First-principles data

When a (201̄)-oriented Ca₄Al₂Si₂O₁₁ surface in C2, no. 5 is calculated with HSE06, as a correction to r²SCAN+rVV10, the ionization energy of the lowest-energy surface (HSE06) is 6.34 eV and the HSE06 electron affinity is -0.28 eV.

When a (001)-oriented YSbSe₃ surface in P2₁/m, no. 11 is calculated with HSE06, as a correction to r²SCAN+rVV10, the ionization energy of the lowest-energy surface (HSE06) is 5.66 eV and the HSE06 electron affinity is 4.42 eV.